Relaxed structures from a DFT study of the reaction Sn-O + H2 → Sn-H + H-O of one molecule with one Sn-O bond in amorphous ZnSnO3

They can include metastable forms, forms that only their symmetry keeps from distorting, and reference structures, such as a clean host or a free molecule. Many lattices were held, and may come from another functional. Learned potentials proposed many of the starting structures, and made any amorphous part.

A cell of the film with the gas or its products, at a minimum along the reaction's path (2 H, 63 O, 21 Sn and 21 Zn atoms), relaxed in r2SCAN+rVV10:
107
Lattice="10.8357 0.1535 0.0463 0.1577 10.8303 0.1235 0.0515 0.1211 10.7823" pbc="T T T"
Zn 6.068 4.992 0.195
Sn 9.123 2.766 0.305
Sn 0.853 4.446 0.299
O 5.254 0.989 0.37
O 1.492 8.885 0.425
O 4.444 9.117 0.409
O 9.135 6.741 0.626
O 7.432 10.325 0.588
Sn 3.87 2.455 0.7
Zn 3.784 7.326 0.836
Zn 7.834 8.227 0.903
O 2.703 4.182 1.028
O 9.67 9.111 1.03
O 7.662 4.174 1.076
O 0.186 2.82 1.31
Sn 0.182 7.516 1.425
Zn 1.965 10.563 1.396
Sn 5.653 10.077 1.647
O 5.094 6.014 1.674
Sn 9.272 10.886 1.802
O 8.295 1.84 1.913
Zn 8.834 5.419 2.071
O 2.709 1.579 2.276
O 4.844 3.244 2.323
O 2.645 6.815 2.329
O 6.56 8.419 2.372
Zn 6.8 3.084 2.474
O 10.773 5.819 2.481
O 0.108 0.318 2.704
Sn 3.583 4.9 2.711
O 3.053 9.901 2.954
Sn 0.898 2.217 3.129
O 5.422 0.215 3.256
O 0.446 8.4 3.253
Sn 5.971 6.775 3.431
O 7.568 5.529 3.501
O 8.674 10.218 3.604
O 2.032 3.941 3.651
Sn 2.426 8.171 3.868
Sn 3.575 0.716 3.953
O 10.306 3.537 4.051
Zn 7.126 0.498 4.327
O 7.044 2.457 4.331
O 4.765 5.287 4.291
O 4.439 8.037 4.279
Sn 0.5 5.123 4.431
Sn 10.482 10.054 4.582
O 1.772 1.305 4.808
Zn 8.83 2.734 4.896
O 1.921 6.504 4.882
Zn 5.605 3.661 5.019
O 4.299 2.205 5.24
O 6.824 7.481 5.157
O 9.747 0.953 5.435
Zn 8.058 5.941 5.39
O 1.5 9.407 5.369
O 9.927 6.292 5.485
Sn 5.49 8.847 5.799
O 4.03 10.366 5.88
Zn 2.541 2.836 6.008
O 9.699 9.06 6.126
O 6.725 10.394 6.095
O 1.219 4.216 6.243
O 6.754 4.701 6.328
H 2.932 7.933 6.392
Zn 2.565 5.759 6.56
Zn 4.848 1.012 6.846
O 8.691 2.915 6.863
H 3.514 7.904 6.871
Sn 2.184 10.492 6.923
Zn 5.598 5.996 7.228
Sn 10.258 7.46 7.206
Zn 8.069 9.508 7.203
O 4.032 4.893 7.332
Sn 9.738 1.299 7.431
O 2.806 1.405 7.488
O 5.307 7.837 7.478
O 1.366 6.883 7.631
O 8.277 7.741 7.902
O 0.464 10.635 7.91
O 5.981 1.987 7.99
Sn 7.188 3.55 7.974
Zn 0.231 4.222 7.975
O 9.725 5.709 8.109
O 2.807 9.445 8.532
O 8.557 10.902 8.546
O 10.747 2.539 8.572
O 5.572 10.311 8.868
O 6.945 5.202 9.026
Zn 1.704 2.02 9.054
O 10.604 8.407 9.114
Zn 3.59 4.95 9.224
O 1.8 4.057 9.326
Sn 1.783 7.883 9.37
Zn 5.432 8.301 9.356
Sn 6.722 0.76 9.546
Sn 8.491 6.473 9.51
O 7.816 2.476 9.659
O 3.606 6.966 9.729
Zn 10.242 10.153 9.776
Zn 3.833 10.572 9.784
O 4.849 3.812 10.191
O 9.899 4.558 10.33
O 6.82 7.376 10.349
O 2.64 1.166 10.519
O 9.951 0.941 10.754
O 1.076 6.504 10.765

A cell of the film with the gas or its products, at a minimum along the reaction's path (2 H, 63 O, 21 Sn and 21 Zn atoms), relaxed in r2SCAN+rVV10:
107
Lattice="10.8357 0.1535 0.0463 0.1577 10.8303 0.1235 0.0515 0.1211 10.7823" pbc="T T T"
Sn 0.838 4.445 0.207
Zn 6.103 5.039 0.188
Sn 9.079 2.783 0.317
O 5.259 0.98 0.368
O 1.508 8.906 0.361
O 4.548 9.059 0.389
O 7.424 10.275 0.577
Sn 3.873 2.463 0.659
O 9.255 6.713 0.67
Zn 3.766 7.303 0.723
O 2.679 4.186 0.965
O 9.71 9.111 1.026
O 7.663 4.184 1.143
Zn 7.944 8.133 1.076
O 0.127 2.867 1.267
Zn 1.909 10.617 1.34
Sn 0.258 7.496 1.423
O 5.046 6.049 1.662
Sn 5.666 10.055 1.684
Sn 9.239 10.875 1.79
O 8.235 1.815 1.881
Zn 8.852 5.42 2.132
O 2.65 1.634 2.213
O 2.554 6.875 2.214
O 4.816 3.266 2.286
Zn 6.741 2.981 2.458
O 10.784 5.827 2.508
O 6.635 8.438 2.451
O 0.056 0.356 2.668
Sn 3.53 4.929 2.653
O 2.975 9.97 2.893
Sn 0.841 2.261 3.091
O 5.367 0.304 3.204
O 0.424 8.436 3.229
O 7.574 5.722 3.52
Sn 5.896 6.815 3.465
O 1.99 3.966 3.601
O 8.635 10.233 3.606
Sn 2.413 8.219 3.808
Sn 3.509 0.765 3.894
O 4.456 8.185 4.043
O 10.252 3.567 4.05
O 4.697 5.294 4.247
O 7.006 2.376 4.337
Zn 6.993 0.374 4.391
Sn 0.486 5.16 4.422
Sn 10.452 10.07 4.56
O 1.712 1.364 4.749
O 1.95 6.529 4.782
Zn 8.794 2.69 4.891
Zn 5.579 3.673 4.956
O 4.239 2.269 5.179
O 1.465 9.438 5.33
O 9.751 0.95 5.435
Zn 8.037 5.963 5.41
O 9.899 6.34 5.465
O 6.436 7.23 5.479
O 3.942 10.489 5.835
Zn 2.482 2.882 5.935
Sn 5.087 8.705 5.976
O 9.613 9.082 6.098
O 6.535 10.13 6.064
O 1.252 4.319 6.209
O 6.785 4.598 6.271
H 3.52 7.922 6.327
Zn 2.632 5.936 6.493
Zn 4.736 1.134 6.794
O 8.69 2.877 6.872
Sn 2.145 10.498 6.901
Zn 5.717 5.99 7.122
Sn 10.247 7.52 7.174
Zn 7.953 9.451 7.168
O 4.062 5.003 7.27
Sn 9.719 1.252 7.431
O 2.745 1.447 7.432
O 1.412 7.121 7.467
Zn 0.241 4.173 7.882
O 5.293 7.723 7.926
O 0.443 10.584 7.922
O 5.959 1.947 7.966
Sn 7.169 3.517 7.955
O 8.245 7.711 7.962
O 9.869 5.765 8.094
H 4.413 7.513 8.386
O 10.756 2.516 8.525
O 2.848 9.447 8.474
O 8.516 10.87 8.52
O 5.643 10.281 8.907
Zn 1.703 1.996 9.034
O 7.048 5.181 8.996
Zn 3.598 4.916 9.145
O 10.554 8.384 9.115
O 1.8 4.035 9.263
Sn 1.742 7.919 9.313
Sn 8.632 6.393 9.549
Sn 6.727 0.779 9.568
O 3.502 6.919 9.63
Zn 6.006 8.511 9.578
O 7.788 2.484 9.662
Zn 10.181 10.126 9.793
Zn 3.857 10.484 9.793
O 4.874 3.838 10.164
O 9.848 4.554 10.262
O 2.67 1.139 10.47
O 6.961 7.216 10.516
O 9.907 0.95 10.737
O 1.056 6.498 10.695

A cell of the film with the gas or its products, at a minimum along the reaction's path (2 H, 63 O, 21 Sn and 21 Zn atoms), relaxed in r2SCAN+rVV10:
107
Lattice="10.7481 0.1436 -0.1822 0.1465 10.5261 0.0499 -0.184 0.0464 11.1782" pbc="T T T"
O 6.598 1.796 -0.075
Zn 5.735 4.828 0.552
Sn 4.789 8.153 0.608
O 1.436 6.718 0.698
O 0.032 1.28 0.793
O 9.345 3.942 0.822
O 4.394 6.223 0.75
O 5.864 9.909 0.77
Zn 7.787 8.708 0.971
O 3.505 1.162 1.255
O 9.058 7.112 1.325
O 1.459 3.715 1.536
Sn 2.762 5.379 1.492
O 9.062 10.246 1.521
Sn 0.091 7.859 1.617
Zn 5.618 1.203 1.661
O 4.279 3.818 1.913
O 7.071 4.922 2.003
O 1.158 9.49 1.96
O 3.928 8.446 2.432
Sn 10.495 0.545 2.485
Sn 2.781 2.545 2.523
Sn 8.451 3.471 2.502
Zn 2.906 10.173 2.583
O 6.712 7.973 2.654
O 6.831 2.284 2.949
O 1.504 1.241 3.32
Sn 7.636 6.33 3.345
O 9.637 2.144 3.43
O 3.092 5.661 3.422
O 0.698 7.062 3.406
O 4.675 0.348 3.496
O 9.213 5.041 3.603
Zn 5.393 3.645 3.7
Sn 5.505 9.051 3.84
O 10.435 9.916 4.135
Sn 2.764 7.475 4.168
O 3.605 2.776 4.333
O 2.608 9.403 4.547
O 6.574 5.05 4.596
Zn 7.135 1.382 4.708
O 8.755 7.43 4.686
Sn 0.012 5.751 4.843
O 0.985 4.007 4.876
O 4.743 7.585 4.912
O 7.024 9.873 4.936
Zn 0.367 2.221 5.005
Zn 3.459 0.88 5.165
Zn 2.848 4.43 5.25
Sn 9.025 9.415 5.403
O 1.82 6.44 5.63
O 5.958 2.546 5.692
Zn 1.206 9.696 5.83
O 8.697 0.915 5.887
O 1.569 1.046 6.059
O 4.324 4.96 6.426
Sn 6.423 4.323 6.515
O 10.068 5.94 6.558
Zn 8.372 6.79 6.602
O 10.603 8.875 6.605
O 4.622 10.572 6.74
Zn 4.632 6.917 6.776
Zn 6.495 9.87 7.029
O 8.122 8.751 7.147
O 6.649 6.283 7.194
O 3.17 8.132 7.225
O 10.558 2.692 7.341
O 8.203 3.708 7.328
Zn 5.033 1.835 7.435
Zn 1.608 6.971 7.456
O 3.183 2.698 7.615
Sn 8.748 1.751 7.718
Zn 10.042 4.542 7.858
Sn 1.522 1.693 8.012
O 6.877 0.949 8.172
O 5.689 3.561 8.293
Sn 3.821 4.49 8.428
O 1.961 5.2 8.376
Sn 3.794 9.544 8.419
Sn 9.672 8.658 8.57
O 5.761 8.936 8.745
O 1.946 10.344 8.683
O 9.906 10.687 8.701
O 4.607 6.318 8.88
O 0.7 7.591 9.038
Sn 6.507 6.853 9.236
O 8.561 7.062 9.208
O 4.312 0.753 9.355
O 8.914 2.303 9.792
Zn 7.004 3.225 9.828
O 10.296 4.906 9.808
Sn 6.114 0.17 10.004
O 1.465 2.368 9.962
Zn 1.142 5.952 10
Zn 1.485 9.064 10.222
O 6.967 5.095 10.308
O 7.947 9.679 10.262
O 4.094 3.68 10.361
O 3.354 8.82 10.377
Zn 3.275 1.822 10.599
Sn 9.272 0.406 10.701
O 10.44 9.115 10.723
H 3.328 4.16 10.771
H 2.286 4.927 10.875
Zn 8.732 5.754 10.986
Sn -0.034 3.142 11.112
O 6.36 7.56 11.1

A cell of the film after the reaction (2 H, 63 O, 21 Sn and 21 Zn atoms), relaxed in r2SCAN+rVV10:
107
Lattice="10.7481 0.1436 -0.1822 0.1465 10.5261 0.0499 -0.184 0.0464 11.1782" pbc="T T T"
Zn 5.79 4.881 0.572
Sn 4.833 8.2 0.628
O 1.455 6.714 0.684
O 0.055 1.281 0.789
O 9.329 3.953 0.815
O 4.484 6.264 0.802
O 5.882 9.985 0.785
Zn 7.807 8.758 0.984
O 3.477 1.162 1.295
Sn 2.838 5.317 1.332
O 9.063 7.133 1.328
O 1.488 3.696 1.466
O 9.062 10.287 1.509
Sn 0.114 7.831 1.622
Zn 5.578 1.271 1.668
O 4.33 3.784 1.927
O 1.144 9.489 1.949
O 7.082 4.941 2.033
O 3.939 8.478 2.424
Sn 10.494 0.554 2.481
Sn 8.456 3.487 2.514
Sn 2.772 2.576 2.555
Zn 2.884 10.182 2.612
O 6.707 8.003 2.657
O 6.831 2.294 2.946
O 1.502 1.245 3.331
O 3.018 5.616 3.304
O 9.643 2.157 3.424
Sn 7.629 6.356 3.362
O 0.669 7.084 3.439
O 4.673 0.363 3.544
O 9.216 5.062 3.605
Zn 5.397 3.685 3.697
Sn 5.48 9.051 3.866
Sn 2.773 7.413 4.094
O 10.434 9.933 4.136
O 3.614 2.797 4.357
O 2.621 9.335 4.524
O 6.585 5.054 4.621
Zn 7.09 1.37 4.699
O 8.726 7.452 4.696
Sn 0.04 5.719 4.835
O 0.991 3.967 4.87
O 4.742 7.523 4.876
Zn 0.348 2.189 5.035
O 7.007 9.869 4.959
Zn 3.484 0.903 5.182
Zn 2.845 4.412 5.305
Sn 9.021 9.421 5.397
O 1.87 6.39 5.606
O 5.967 2.55 5.718
Zn 1.231 9.647 5.793
O 8.685 0.923 5.867
O 1.591 1.005 6.048
Sn 6.405 4.331 6.542
O 4.323 4.943 6.474
O 10.067 5.927 6.537
Zn 8.371 6.79 6.597
O 10.613 8.862 6.583
Zn 4.62 6.894 6.767
O 4.623 10.575 6.76
Zn 6.5 9.868 7.051
O 6.644 6.298 7.207
O 3.193 8.126 7.235
O 8.138 8.76 7.151
O 10.557 2.674 7.274
Zn 5.025 1.845 7.439
O 8.184 3.71 7.419
Zn 1.65 6.947 7.434
O 3.175 2.692 7.629
Sn 8.752 1.735 7.699
Zn 10.071 4.529 7.841
Sn 1.518 1.662 7.987
O 6.871 0.965 8.169
O 5.689 3.565 8.32
O 1.95 5.164 8.335
Sn 3.799 9.545 8.437
Sn 3.809 4.467 8.52
Sn 9.712 8.645 8.539
O 5.766 8.945 8.749
O 1.943 10.326 8.703
O 9.917 10.68 8.678
O 4.603 6.3 8.927
O 0.728 7.563 9.014
Sn 6.5 6.898 9.239
O 8.565 7.089 9.21
O 4.271 0.756 9.395
Zn 7.174 3.314 9.737
O 8.944 2.293 9.787
O 10.291 4.91 9.796
O 1.39 2.352 9.915
Sn 6.105 0.255 10.021
Zn 1.163 5.922 9.984
Zn 1.509 8.988 10.239
O 6.982 5.139 10.315
O 7.927 9.755 10.275
H 4.953 3.022 10.388
O 4.116 3.559 10.409
O 3.377 8.812 10.394
Zn 3.101 1.775 10.641
Sn 9.324 0.387 10.686
H 2.405 4.962 10.743
O 10.441 9.088 10.7
O 6.287 2.01 11.027
Zn 8.751 5.806 10.979
Sn -0.053 3.147 11.109
O 6.397 7.618 11.102

A cell of the film after the gas was taken out (63 O, 21 Sn and 21 Zn atoms), relaxed in r2SCAN+rVV10:
105
Lattice="10.7481 0.1436 -0.1822 0.1465 10.5261 0.0499 -0.184 0.0464 11.1782" pbc="T T T"
O 6.531 1.924 -0.056
O 1.599 6.49 0.532
Zn 5.876 4.834 0.564
Sn 4.864 8.2 0.577
O 4.578 6.252 0.733
O 0.099 1.234 0.778
O 5.878 9.978 0.789
O 9.397 3.926 0.863
Zn 7.9 8.703 0.985
Sn 3.04 5.15 1.19
O 9.193 7.107 1.184
O 3.486 1.197 1.261
O 1.603 3.674 1.346
Sn 0.272 7.684 1.513
O 9.038 10.312 1.5
Zn 5.564 1.315 1.673
O 1.186 9.389 1.925
O 4.439 3.674 1.97
O 7.133 4.946 2.053
O 3.992 8.45 2.381
Sn 10.523 0.484 2.452
Sn 8.475 3.46 2.54
Sn 2.775 2.547 2.59
Zn 2.921 10.146 2.558
O 6.783 7.973 2.658
O 6.846 2.301 3.013
O 3.075 5.573 3.15
O 1.532 1.166 3.303
O 9.686 2.116 3.393
O 0.704 6.979 3.369
O 4.642 0.338 3.528
Sn 7.567 6.304 3.484
O 9.198 5.031 3.674
Zn 5.369 3.648 3.782
Sn 5.511 9.04 3.812
Sn 2.83 7.308 4.03
O 10.427 9.909 4.124
O 3.593 2.757 4.404
O 2.626 9.236 4.481
O 6.545 5.004 4.686
O 8.681 7.451 4.735
Zn 7.066 1.404 4.759
Sn 0.093 5.65 4.816
O 4.803 7.493 4.832
O 1 3.878 4.918
O 6.99 9.9 4.947
Zn 0.244 2.122 5.091
Zn 3.458 0.833 5.167
Sn 8.994 9.43 5.377
Zn 2.788 4.138 5.649
O 1.902 6.342 5.573
Zn 1.241 9.598 5.739
O 5.92 2.555 5.811
O 8.687 0.949 5.876
O 1.567 0.974 6.045
O 10.1 5.911 6.517
Sn 6.344 4.334 6.638
O 4.308 4.979 6.554
Zn 8.413 6.8 6.646
O 10.588 8.874 6.555
O 4.462 0.095 6.732
Zn 4.625 6.932 6.743
O 8.111 8.813 7.147
Zn 6.491 9.937 7.061
O 6.66 6.305 7.209
O 3.208 8.169 7.209
O 10.528 2.68 7.256
Zn 1.621 7.031 7.361
Zn 4.927 1.885 7.529
O 8.126 3.713 7.479
O 3.071 2.839 7.56
Sn 8.732 1.746 7.729
Zn 10.008 4.528 7.831
Sn 1.499 1.671 7.982
O 6.861 1.014 8.205
O 1.928 5.286 8.366
Sn 3.808 9.573 8.442
O 5.571 3.585 8.456
Sn 9.69 8.7 8.521
O 9.798 0.189 8.636
Sn 3.766 4.599 8.641
O 1.953 10.337 8.661
O 5.767 9.018 8.783
O 4.636 6.418 8.922
O 0.722 7.662 8.958
O 8.601 7.076 9.112
Sn 6.546 6.92 9.235
O 4.272 0.866 9.395
O 8.937 2.292 9.82
Zn 7.065 3.26 9.808
O 10.27 4.872 9.784
O 1.401 2.331 9.899
Zn 1.016 5.993 9.884
Sn 6.097 0.264 10.053
Zn 1.508 9.101 10.187
O 7.942 9.748 10.237
O 7.02 5.136 10.294
O 3.373 8.84 10.384
O 3.594 4.068 10.613
Sn 9.313 0.381 10.701
Zn 3.255 2.074 10.66
O 10.472 9.081 10.697
Zn 8.773 5.736 10.99
Sn -0.048 3.097 11.083
O 6.457 7.635 11.092

A cell of the film with the gas or its products, at a minimum along the reaction's path (2 H, 63 O, 21 Sn and 21 Zn atoms), relaxed in r2SCAN+rVV10:
107
Lattice="10.7481 0.1436 -0.1822 0.1465 10.5261 0.0499 -0.184 0.0464 11.1782" pbc="T T T"
O 6.514 1.903 -0.058
Zn 6.269 5.522 0.516
O 1.633 6.477 0.494
Sn 4.8 8.242 0.514
O 0.031 1.244 0.741
O 4.555 6.283 0.689
O 5.84 9.972 0.742
O 9.262 3.914 0.761
O 9.232 7.114 1.042
Zn 7.89 8.693 0.963
Sn 3.101 5.059 1.092
O 3.414 1.168 1.223
O 1.602 3.597 1.241
Sn 0.304 7.675 1.467
O 8.996 10.308 1.457
Zn 5.482 1.412 1.627
O 1.154 9.412 1.861
O 4.351 3.589 1.982
O 7.093 5.023 2.115
H 10.55 5.292 2.103
H 0.489 4.863 2.291
O 3.964 8.464 2.331
Sn 10.468 0.498 2.403
Sn 8.432 3.508 2.51
Zn 2.879 10.15 2.517
Sn 2.706 2.521 2.586
O 6.779 7.973 2.63
O 6.81 2.351 2.992
O 2.961 5.578 3.031
O 1.473 1.144 3.283
O 9.655 2.155 3.329
O 0.654 7.131 3.413
O 4.615 0.371 3.481
Sn 7.462 6.324 3.606
Sn 5.491 9.076 3.744
Zn 5.291 3.635 3.768
O 9.094 5.038 3.771
Sn 2.822 7.303 3.958
O 10.384 9.953 4.09
O 3.529 2.743 4.413
O 2.638 9.234 4.44
Zn 7.037 1.437 4.72
O 6.425 4.992 4.696
O 4.816 7.483 4.737
Sn 0.089 5.666 4.762
O 8.625 7.492 4.753
O 0.952 3.875 4.88
O 6.959 9.932 4.9
Zn 3.428 0.831 5.143
Zn 0.152 2.128 5.085
Sn 8.958 9.468 5.346
O 1.934 6.308 5.508
Zn 1.215 9.609 5.646
Zn 2.735 4.103 5.675
O 8.659 0.99 5.838
O 5.888 2.549 5.814
O 1.528 0.978 5.995
O 4.289 4.971 6.549
O 10.15 5.973 6.483
O 10.575 8.905 6.5
Sn 6.32 4.331 6.641
Zn 4.601 6.919 6.65
O 4.441 0.093 6.696
Zn 8.445 6.822 6.668
Zn 6.476 9.974 7.012
O 6.643 6.344 7.127
O 8.098 8.87 7.123
O 10.503 2.689 7.183
O 3.21 8.148 7.15
Zn 1.603 7.026 7.289
O 8.14 3.765 7.379
Zn 4.896 1.892 7.516
O 3.04 2.836 7.534
Sn 8.681 1.798 7.695
Zn 10.069 4.541 7.742
Sn 1.459 1.659 7.927
O 6.824 1.025 8.175
O 1.913 5.288 8.289
Sn 3.782 9.567 8.376
O 5.56 3.589 8.465
Sn 9.726 8.752 8.454
O 9.765 0.238 8.588
Sn 3.755 4.614 8.615
O 1.928 10.322 8.585
O 5.749 9.017 8.743
O 4.642 6.421 8.912
O 0.735 7.674 8.904
O 8.611 7.129 9.002
Sn 6.543 7.013 9.111
O 4.233 0.856 9.361
O 10.312 4.877 9.711
O 1.304 2.263 9.844
O 8.875 2.313 9.773
Zn 1.076 6.014 9.842
Zn 6.993 3.305 9.908
Sn 6.065 0.282 10.022
O 7.126 5.215 10.125
Zn 1.478 9.146 10.14
O 7.894 9.741 10.207
O 3.334 8.841 10.308
O 3.424 4.039 10.53
Zn 3.144 2.041 10.626
O 10.449 9.112 10.624
Sn 9.261 0.389 10.654
Zn 8.889 5.828 10.774
Sn -0.109 3.095 11.035
O 6.425 7.585 11.064

A cell of the film with the gas or its products, at a minimum along the reaction's path (2 H, 63 O, 21 Sn and 21 Zn atoms), relaxed in r2SCAN+rVV10:
107
Lattice="10.7481 0.1436 -0.1822 0.1465 10.5261 0.0499 -0.184 0.0464 11.1782" pbc="T T T"
O 6.463 1.895 -0.055
O 6.696 7.519 -0.068
H 10.179 6.479 0.146
Zn 6.361 5.492 0.501
O 1.855 6.475 0.501
Sn 4.841 8.174 0.583
O 4.654 6.209 0.72
O 0.105 1.19 0.761
O 9.409 3.966 0.794
O 5.854 9.944 0.774
Sn 3.186 5.001 1.145
Zn 7.713 8.966 1.145
O 3.381 1.101 1.239
H 8.778 6.782 1.31
O 1.602 3.637 1.366
Sn 0.298 7.528 1.427
O 8.918 10.51 1.482
Zn 5.471 1.491 1.652
O 9.023 7.524 1.891
O 1.062 9.297 1.9
O 4.419 3.45 1.963
O 7.249 5.085 2.081
O 3.923 8.414 2.349
Sn 10.461 0.456 2.435
Sn 8.515 3.515 2.52
Zn 2.816 10.066 2.505
Sn 2.715 2.456 2.619
O 6.617 7.989 2.697
O 6.864 2.397 3.002
O 3.259 5.455 3.12
O 1.49 1.059 3.308
O 0.803 6.802 3.258
O 9.704 2.141 3.366
O 4.58 0.371 3.523
Sn 7.545 6.395 3.585
O 9.195 5.059 3.723
Zn 5.299 3.714 3.76
Sn 2.869 7.198 3.944
Sn 5.405 9.08 3.865
O 10.375 9.875 4.104
O 3.558 2.739 4.421
O 2.618 9.123 4.423
Zn 7.065 1.444 4.71
O 6.517 5.008 4.674
Sn 0.155 5.573 4.769
O 4.801 7.456 4.82
O 8.612 7.503 4.838
O 0.994 3.789 4.95
O 6.951 9.938 4.947
Zn 3.447 0.852 5.178
Zn 0.155 2.054 5.153
Sn 8.963 9.463 5.402
O 1.949 6.277 5.52
Zn 2.779 4.062 5.708
Zn 1.248 9.537 5.659
O 5.919 2.543 5.82
O 8.688 0.986 5.852
O 1.572 0.9 6.026
O 10.195 5.947 6.478
O 10.6 8.882 6.545
Sn 6.37 4.328 6.627
O 4.329 4.937 6.561
Zn 8.48 6.79 6.709
Zn 4.588 6.885 6.704
O 4.589 10.577 6.769
Zn 6.485 9.959 7.029
O 10.549 2.596 7.177
O 6.664 6.329 7.16
O 3.195 8.114 7.198
O 8.124 8.88 7.187
Zn 1.579 6.998 7.305
O 8.196 3.749 7.368
Zn 4.925 1.865 7.501
O 3.065 2.788 7.55
Zn 10.222 4.46 7.648
Sn 8.697 1.781 7.722
Sn 1.502 1.585 7.963
O 6.835 1.012 8.195
O 1.968 5.261 8.276
Sn 3.785 9.524 8.418
O 5.592 3.558 8.455
Sn 9.768 8.74 8.495
O 9.781 0.23 8.623
Sn 3.794 4.569 8.633
O 1.924 10.253 8.65
O 5.763 8.994 8.766
O 4.66 6.39 8.948
O 8.627 7.096 8.981
O 0.746 7.61 8.968
Sn 6.547 7.026 9.132
O 4.241 0.818 9.366
O 10.485 4.712 9.596
O 8.876 2.304 9.811
O 1.363 2.197 9.876
Zn 6.975 3.244 9.891
Zn 1.191 5.948 9.888
Sn 6.064 0.261 10.037
O 7.149 5.163 10.082
Zn 1.507 9.067 10.229
O 7.895 9.745 10.262
Zn 8.974 5.622 10.394
O 3.381 8.813 10.37
O 3.433 3.992 10.549
Sn 9.27 0.4 10.678
Zn 3.192 1.985 10.651
O 10.418 9.082 10.652
Sn -0.001 3.053 11.095

A cell of the film after the reaction (2 H, 63 O, 21 Sn and 21 Zn atoms), relaxed in r2SCAN+rVV10:
107
Lattice="10.7481 0.1436 -0.1822 0.1465 10.5261 0.0499 -0.184 0.0464 11.1782" pbc="T T T"
O 6.459 1.893 -0.067
O 6.714 7.523 -0.067
H 9.987 6.5 0.367
Zn 6.393 5.531 0.53
O 1.827 6.446 0.499
Sn 4.85 8.175 0.582
O 0.147 1.183 0.73
O 4.65 6.207 0.671
O 9.392 3.922 0.794
O 5.872 9.937 0.776
Sn 3.197 4.992 1.139
Zn 7.758 8.951 1.095
O 3.383 1.087 1.236
O 1.606 3.633 1.373
Sn 0.296 7.51 1.431
O 8.892 10.614 1.442
Zn 5.472 1.496 1.639
O 1.077 9.294 1.865
O 4.414 3.43 1.952
O 7.209 5.03 2.11
O 9.17 7.872 2.131
Sn 10.462 0.457 2.405
O 3.935 8.395 2.352
Sn 8.508 3.484 2.52
Zn 2.818 10.045 2.506
Sn 2.71 2.437 2.619
O 6.625 7.945 2.677
H 9.391 8.429 2.916
O 6.854 2.374 3.003
O 3.316 5.447 3.113
O 1.483 1.035 3.309
O 0.841 6.755 3.252
O 9.711 2.125 3.371
O 4.562 0.334 3.532
Sn 7.557 6.363 3.573
Zn 5.292 3.73 3.738
O 9.21 5.054 3.7
Sn 5.428 9.055 3.846
Sn 2.88 7.174 3.949
O 10.255 9.749 3.984
O 3.567 2.714 4.415
O 2.574 9.094 4.407
Zn 7.036 1.432 4.71
O 6.52 4.994 4.679
Sn 0.177 5.538 4.765
O 4.798 7.461 4.834
O 1.015 3.757 4.923
O 8.568 7.503 4.851
O 6.94 9.935 4.956
Zn 3.44 0.826 5.178
Zn 0.134 2.049 5.169
Sn 8.943 9.473 5.429
O 1.965 6.246 5.526
Zn 2.792 4.027 5.714
Zn 1.246 9.502 5.664
O 8.704 0.994 5.834
O 5.919 2.529 5.837
O 1.546 0.874 6.022
O 10.201 5.933 6.466
O 10.583 8.9 6.536
Sn 6.363 4.322 6.626
O 4.328 4.931 6.562
Zn 8.485 6.775 6.712
Zn 4.584 6.883 6.717
O 4.574 10.569 6.779
Zn 6.464 9.946 7.039
O 10.547 2.615 7.171
O 6.668 6.321 7.162
O 3.179 8.117 7.194
O 8.114 8.879 7.205
Zn 1.582 6.977 7.305
O 8.193 3.752 7.364
Zn 4.923 1.857 7.507
O 3.06 2.776 7.535
Sn 8.693 1.787 7.712
Zn 10.2 4.477 7.689
Sn 1.491 1.582 7.956
O 6.836 1.004 8.188
O 1.961 5.245 8.281
Sn 3.774 9.516 8.429
O 5.589 3.554 8.457
Sn 9.758 8.74 8.513
O 9.783 0.238 8.603
Sn 3.793 4.564 8.634
O 1.921 10.261 8.668
O 5.755 8.985 8.776
O 4.659 6.392 8.927
O 8.635 7.082 8.989
O 0.746 7.615 8.954
Sn 6.553 7.013 9.132
O 4.241 0.81 9.37
O 10.457 4.751 9.636
O 8.877 2.315 9.793
O 1.364 2.23 9.857
Zn 6.974 3.254 9.898
Zn 1.188 5.954 9.88
Sn 6.068 0.256 10.034
O 7.141 5.167 10.092
Zn 1.499 9.075 10.245
O 7.906 9.743 10.246
O 3.373 8.806 10.378
O 3.432 3.982 10.546
Zn 8.952 5.645 10.488
Zn 3.186 1.976 10.648
O 10.404 9.082 10.635
Sn 9.276 0.422 10.656
Sn 0.006 3.062 11.095
